DFT results

Q: What does r2SCAN+rVV10 give for a CeO2 (111)/Pd3P2S8 (0001) junction?
A: The work of separation is 0.116 J/m², the shortest distance across is 3.02 Å and the interface dipole is -0.00918 eV.